Calculated properties

Q: What does PBEsol give for a thin (010)-oriented layer of Sr2Zn3O5 (~8 Å thick, indexed on the ordered crystal's axes, outermost Zn replaced by Cd)?
A: The ionization energy is 4.34 eV.

Task: estimate the r²SCAN+rVV10 result for a two-dimensional (2D) nanosheet of SbAsO3 (space group P21/c, monoclinic) (3 layers thick).
Answer: ionization energy 6.10 eV

Task: estimate the HSE06 result for the (010) surface of KNaPdS2 (space group Cmc21) (5.5 Å film).
Answer: ionization energy 3.46 eV

Q: What does r2SCAN give for the (100) surface of PtSiS (space group Pca21, orthorhombic) (11.5-Å-thick slab)?
A: The ionization energy is 5.33 eV.

Task: estimate the r²SCAN+rVV10 result for the (100) surface of InAlPAs (space group Pmn21, orthorhombic) (8.2-Å-thick slab).
Answer: ionization energy 5.66 eV

Q: What does HSE12s give for the (100) surface of MgGaAs (space group C2, monoclinic) (14.8-Å-thick slab)?
A: The ionization energy is 4.65 eV.

Task: estimate the HISS result for the (001) surface of ZrSnO4 (space group C2/c, monoclinic) (7.6-Å-thick slab).
Answer: ionization energy 8.05 eV

Task: estimate the r2SCAN result for the (010) surface of Ga3NPSb (space group Cm, monoclinic) (3.7-Å-thick slab).
Answer: ionization energy 5.57 eV

Q: What does PBEsol give for the (11-20) surface of InGa3N2As2 (space group R3m, rhombohedral) (3.6-Å-thick slab)?
A: The ionization energy is 5.40 eV.

Task: estimate the HLE17 result for the (100) surface of ordered Mg0.5Zn0.5Se (space group Pmn21, orthorhombic) (4.1-Å-thick slab).
Answer: ionization energy 7.58 eV

Task: estimate the PBEsol result for the (010) surface of iridium diphosphide (space group P21/c, monoclinic) (11.6-Å-thick slab).
Answer: ionization energy 5.16 eV

Task: estimate the LDA result for the (100) surface of ordered Si0.5Ge0.25Sn0.25 (space group Ama2, orthorhombic) (hydrogen-terminated film, 10.0 Å thick).
Answer: ionization energy 4.41 eV

Task: estimate the HSE06 result for the (010) surface of RbC (space group Pnma) (4.7 Å film).
Answer: ionization energy 3.56 eV

Task: estimate the HSE03 result for the (100) surface of MgZn2SSe2 (space group I-4m2) (9.9 Å film).
Answer: ionization energy 6.44 eV

Q: What does HSEsol give for a two-dimensional (2D) nanosheet of ZrSn2Se6?
A: The ionization energy is 6.76 eV.

Q: What does PBEsol give for the (010) surface of MgCd2S3 (space group Cmc21, orthorhombic) (3.5-Å-thick slab)?
A: The ionization energy is 5.99 eV.

Task: estimate the PBEsol result for a thin (100)-oriented layer of strontium tellurate (around 8 angstroms thick, outermost oxygen swapped out for selenium).
Answer: ionization energy 5.81 eV

Task: estimate the r2SCAN result for Pb substituting for Tl in a sheet of CaTlI3 (1 in 6).
Answer: ionization energy 4.21 eV

Task: estimate the r²SCAN+rVV10 result for the (100) surface of Na2TlPS4 (space group I-42m, tetragonal) (10.6-Å-thick slab).
Answer: ionization energy 5.78 eV

Task: estimate the r²SCAN+rVV10 result for a two-dimensional (2D) nanosheet of CdCl2-type cobalt chloride (2 layers thick).
Answer: ionization energy 6.90 eV

Q: What does LDA+SOC give for a sheet of UO2F2 (space group R-3m) (3 layers)?
A: The ionization energy is 8.86 eV.

Q: What does r2SCAN give for the (100) surface of Zn2AlNO2 (space group Cmc21, orthorhombic) (14.2-Å-thick slab)?
A: The ionization energy is 5.79 eV.

Q: What does LDA give for a sheet of SrH2S2 (space group P-3m1) (4 layers)?
A: The ionization energy is 5.34 eV.

Q: What does PBEsol give for the (100) surface of Pb5S4Te (space group Immm) (8.5 Å film)?
A: The ionization energy is 4.24 eV.